First-principles data

Formula  System  Theory  Remark  Shortest Ti–I bond length [Å]  Length of the longest titanium–iodine bond [Å]  Distance from Ti to the nearest surface Si atom [Å]  d_max(Ti–Si) to the surface [Å]  Distance from Ti to the nearest surface Ni atom [Å]  d_max(Ti–Ni) to the surface [Å]
clean NiSi(010) slab (Miller indices referred to the Pnma cell with b shortest)  Ti atom (bonded to 4 I, and to 3 Si and 4 Ni of the surface) of intact adsorbed TiI4, surface coverage 0.89 nm⁻²  r2SCAN+rVV10  the thin slab distorts; the surface is metastable, as it has a lower form; partly dissociated, with a bond stretched by over 18%; at best metastable, as a reacted form is lower  2.81  3.12  2.50  2.95  2.68  3.20